Simulation summary

At the r2SCAN+rVV10 level, the sodium bismuth vanadium selenide Na3Bi2VSe6 (space group C2/m) shows a hole mass (at 8° from the normal to the bc plane) of 0.57 m_e, a hole mass (along b) of 0.78 m_e and a hole mass (at 8° from c) of 2.4 m_e.
According to r2SCAN+rVV10, the rubidium gadolinium zinc selenide RbGdZnSe3 (space group Cmcm) has a hole mass (along a) of 0.29 m_e, a hole mass (along b) of 3.1 m_e and a hole mass (along c) of 3.6 m_e.
According to r2SCAN+rVV10, C3H8O6P2Zn (space group P2_1/c) has a hole mass (along c) of 0.96 m_e, a hole mass (along b) of 5.7 m_e and a hole mass (normal to the bc plane) of 24 m_e.
At the r2SCAN+U+rVV10 level, the cerium iron bromide CeFeBr6 (space group P-31m) shows a hole mass (in the ab plane) of 13 m_e and a hole mass (along c) of 8.1 m_e.